{"compound": "ordered SrZr₀.₇₅Ti₀.₂₅O₃", "space_group": "No. 4", "method": "HSE06 hybrid DFT", "magnetic moment per atom [μB/atom]": 0.00}
{"compound": "tricalcium silicate", "space_group": "No. 186", "method": "r2SCAN meta-GGA", "magnetic moment per atom [μB/atom]": 0.00}
{"compound": "Ge1 Se3 Y4", "space_group": "No. 139", "method": "r2SCAN meta-GGA", "magnetic moment per atom [μB/atom]": 0.00}
{"compound": "C3 O2 Ti6", "space_group": "No. 12", "method": "r2SCAN meta-GGA", "magnetic moment per atom [μB/atom]": 0.00}
{"compound": "Bi1 Se3 Si1", "space_group": "No. 162", "method": "HSE06+D3", "magnetic moment per atom [μB/atom]": 0.00}
{"compound": "Fe53 P1", "space_group": "No. 155", "method": "r2SCAN meta-GGA", "magnetic moment per atom [μB/atom]": 2.69}
{"compound": "Nb2 O6 Ta1", "space_group": "No. 136", "method": "DFT (PBEsol)", "magnetic moment per atom [μB/atom]": 0.00}
{"compound": "orthorhombic MnAl₆", "method": "r2SCAN meta-GGA", "magnetic moment per atom [μB/atom]": 0.00}
{"compound": "Na12Ba", "space_group": "I4/mmm", "method": "r2SCAN meta-GGA", "magnetic moment per atom [μB/atom]": 0.00}
{"compound": "Ba2 Bi1 In1 Se5", "space_group": "No. 36", "method": "HSE06 hybrid DFT", "magnetic moment per atom [μB/atom]": 0.00}
{"compound": "As1 Sc5 Se4", "space_group": "No. 71", "method": "r2SCAN meta-GGA", "magnetic moment per atom [μB/atom]": 0.00}
{"compound": "Nb1 Pd2", "space_group": "No. 71", "method": "r2SCAN meta-GGA", "magnetic moment per atom [μB/atom]": 0.00}
{"compound": "YAu", "space_group": "Cmcm", "method": "r²SCAN+rVV10", "magnetic moment per atom [μB/atom]": 0.00}
{"compound": "Fe3 Ti5", "space_group": "No. 229", "method": "r2SCAN meta-GGA", "magnetic moment per atom [μB/atom]": 0.16}
{"compound": "La2Al2Sn", "space_group": "P4/mbm", "method": "r2SCAN meta-GGA", "magnetic moment per atom [μB/atom]": 0.00}
{"compound": "HfSe2I2", "space_group": "C2/m", "method": "HSE06+D3", "magnetic moment per atom [μB/atom]": 0.00}
{"compound": "In2 Mg3 Sc3", "space_group": "No. 6", "method": "r²SCAN+rVV10", "magnetic moment per atom [μB/atom]": 0.00}
{"compound": "C16 Cr1 Ta8 Zr7", "space_group": "No. 2", "method": "DFT (PBEsol)", "magnetic moment per atom [μB/atom]": 0.00}
{"compound": "ordered Sc₀.₉₃₇₅In₀.₀₆₂₅WN₃", "space_group": "No. 146", "method": "r²SCANh", "magnetic moment per atom [μB/atom]": 0.00}
{"compound": "Bi5Fe2O12", "space_group": "C2/m", "method": "r²SCAN+U", "remark": "the magnetic order is undecided", "magnetic moment per atom [μB/atom]": 0.47}
{"compound": "Cr1 N16 Ti7 Zn8", "space_group": "No. 1", "method": "r²SCANh", "remark": "the magnetic order is undecided", "magnetic moment per atom [μB/atom]": 0.06}
{"compound": "Cu7 Si1", "space_group": "No. 187", "method": "r²SCAN+rVV10", "magnetic moment per atom [μB/atom]": 0.00}
{"compound": "Gd1 Rh1 Te1", "space_group": "No. 62", "method": "r²SCAN+rVV10", "remark": "the magnetic order is undecided", "magnetic moment per atom [μB/atom]": 2.34}
{"compound": "strontium digallide", "space_group": "No. 191", "method": "r²SCAN+rVV10", "magnetic moment per atom [μB/atom]": 0.00}